Simulation summary

When P substituting for O in monoclinic Ga2O3 (threefold-coordinated O site with two tetrahedral Ga neighbors, +1 charge state, P displaced off-site, free-carrier scattering neglected, defect concentration 1×10²⁰ cm⁻³) is calculated with HSE06 (partly with r2SCAN force constants) + T-matrix and Boltzmann transport (remark: the same calculation in r2SCAN missed its lab check on dopants that give free carriers; the defect's scattering is probably a little low; the longest shear waves are probably too slow), the mean phonon-defect scattering rate τ⁻¹ at a frequency of 1 THz is 0.35 ns⁻¹.

When a shorted capacitor of polar (Pca21) Hf0.5Zr0.5O2 (001) between W(110) electrodes (8 cation planes thick, ordered alloy, at +2% biaxial strain, bcc W strained to fit the film, abrupt single-domain model, polarization counted from cubic fluorite, planes counted from the interface that the polarization points away from) is calculated with r2SCAN+rVV10 (remark: not checked against measurements), the out-of-plane polar off-centering of cations relative to anions in cation plane 2 is 0.29 Å, the out-of-plane polar off-centering of cations relative to anions in cation plane 3 is 0.30 Å, the out-of-plane polar off-centering of cations relative to anions in cation plane 4 is 0.30 Å, the out-of-plane polar off-centering of cations relative to anions in cation plane 5 is 0.31 Å, the out-of-plane polar off-centering of cations relative to anions in cation plane 6 is 0.31 Å and the out-of-plane polar off-centering of cations relative to anions in cation plane 7 is 0.31 Å.

When wurtzite-type AlN with calcium substituted on 16.7% and silicon on 16.7% of the cation sites ((0001) film, εxx = εyy = +1%, single SQS cell (Al32Ca8Si8N48)) is calculated with r2SCAN+rVV10, the density ρ is 3.195 g/cm³, the effective frequency of polar phonons polarized perpendicular to c is 575 cm^-1 and the effective IR-active phonon frequency for E ∥ c is 527 cm^-1.

We ran r2SCAN+rVV10 on the band of the skeletal bend at C bonded to Mo and O (mixed with the skeletal bend at Mo bonded to five C and N; the higher in wavenumber of 2 such; 2 modes per cell) at the reacting site after the step Mo(CO)6 → Mo(CO)5* + CO on (0001) surface of β-Si3N4 bearing 6.0 NH2 and 6.0 NH per square nanometer (cell covering 1.5 square nanometres) (remark: such values missed their lab check in r2SCAN+rVV10; the product may have lower forms) and found that its harmonic frequency ω of the band's lowest-frequency mode is 544 cm^-1 and its harmonic wavenumber of the highest mode in the band is 551 cm^-1.

When Sr3Ti2O7:Zr (Ruddlesden-Popper structure, 1 Zr in place of Ti per 2 f.u.) (stress-free, space group C2, the ideal Ruddlesden-Popper cell's axes a ≤ b, single domain at 0 K and fixed strain) is calculated with r2SCAN+rVV10 with PBEsol's Born charges and ε∞ (remark: this method missed its lab check; functionals disagree over twofold along one direction; the cell is polar, so this may be a frozen ferroelectric's response), the smallest principal value of the zero-frequency dielectric tensor is 27.1, the principal static dielectric constant ε2 (ε1 ≤ ε2 ≤ ε3) is 194 and the largest principal zero-frequency dielectric constant is 197.

We ran ωB97M-V//ωB97X-D3(BJ) on the gas-phase dissociation ZrCl4(thf)⁺ → ZrCl4 + THF⁺ (thf: tetrahydrofuran) (remark: not checked against measurements) and found that its D(0 K) is 0.55 eV.

When the reaction 3 Al(CH3CH(CH2)CH3)3(g) + 4 Ti(CH3)Cl3(g) → Al3Ti(s) + 3 TiCl4(g) + 5/2 CH3CH(CH3)CH3(g) + 13/2 CH3C(CH2)CH3(g) + 4 CH4(g) is calculated with RPBE//rev-vdW-DF2 (remark: this method missed its lab check, putting depositions too far uphill), the electronic energy change of the reaction, ΔE is -3.42 eV, the free energy change of the reaction at 200 °C, 1 bar of each gas is -9.42 eV, the free energy change of the reaction at 300 °C, 1 bar of each gas is -10.60 eV and the free energy change of the reaction at 400 °C, 1 bar of each gas is -11.76 eV.

When Hf(OMe)4 adsorbed on 4H-SiC(0001), with one OH on each top Si atom (adsorbed without dissociation, 1.02/nm²) is calculated with rev-vdW-DF2//r2SCAN+rVV10 (remark: not checked against measurements; an idealized termination; counts from the monomer, though the vapour can be largely dimers), the adsorbate binding energy Eb (more negative = stronger binding) is -1.53 eV.

When Si on N's site in TiAlN2 in I41/amd (an ordered alloy) is calculated with r²SCAN, the QTAIM atomic charge q(Si) is -1.92 e, the Si magnetic moment is 0.0 μB, the relaxation volume is 15.5 Å³, the shortest silicon-aluminum distance is 2.21 Å and the shortest silicon-titanium distance is 2.22 Å.

We ran r2SCAN+rVV10 on the reaction P-O + H2 → P-H + H-O of one molecule with one P-O bond in BPSG dielectric containing three boron and two phosphorus atoms per 14 silicon atoms (represented by Si28B6P4O75) (unreacted molecule beside a typical bond of length 1.57 Å, where the P under attack has 4 O neighbors and the departing O has 1 P and 1 Si, at 128° to the bond) (remark: the glass is a bond-switching model) and found that its attacked-P Bader charge is 3.76 e, its AIM charge on the departing oxygen atom is -1.60 e, its partial charge (Bader) on the attacking H of the molecule is -0.02 e and its net Bader charge on the transferring H is 0.03 e.

When the reaction Ru(cymene)(chd)* + O* → Ru(cyclo[CH2CHCHCHCHCH])(cymene)* + OH* on Ru(0001) (chd: 1,3-cyclohexadiene, cymene: p-cymene) is calculated with rev-vdW-DF2, the carbon-hydrogen distance in the activated complex (bond being broken) is 1.62 Å, the hydrogen-oxygen distance in the activated complex (bond being formed) is 1.07 Å, the ν_imag of the transition state (magnitude, slab frozen) is 351 cm^-1, the net Bader charge on the adsorbate in the activated complex is -0.44 e and the ZPVE correction to the forward barrier height is -0.07 eV.

When (Y, Mo) co-doped rutile TiO2 with 2 Y and 1 Mo on Ti sites in 8 formula units (lowest-energy ordering found, stress-free Imm2 structure, ideal rutile setting with a ≤ b) is calculated with PBEsol on r2SCAN+rVV10 geometries (remark: this method missed its lab check), the optical dielectric constant ε_opt (E ∥ a) is 5.38, the clamped-ion permittivity along the b axis is 5.38 and the clamped-ion dielectric constant in the c direction is 5.95.